At the HSE level, Ga₄HgSb₄Te (space group R3m) shows a calculated minimum direct band gap of 0.45 eV, a D_calc of 6.04 g/cm3 and an energy relative to competing phases of 7 meV/atom.
At the HSE level, Li2CdSnTe4 (space group I-4) shows a calculated minimum direct band gap of 1.96 eV and a calculated Eg^SOC of 1.56 eV.
According to HSE, C₆N₄S₂Cl₂ (space group P2₁/c) has a calculated minimum direct band gap of 3.24 eV.
According to HSE, MgLu₂Se₄ (space group Pnma) has a calculated minimum direct band gap of 2.44 eV and a calculated Eg^SOC of 2.32 eV.